| Compound | Symmetry | Theory | Remark | Bulk/shear modulus ratio | Longitudinal speed of sound [km s⁻¹] | S-wave velocity V_S [km s⁻¹] | Average sound velocity [km s⁻¹] | Debye temperature (Θ_D) [K] | κ_min [W/m·K] |
|---|---|---|---|---|---|---|---|---|---|
| CuAu8 | I4/mmm | r2SCAN | metallic, and in good metals electrons carry most of the heat | 7.56 | 3.20 | 1.07 | 1.22 | 141 | 0.45 |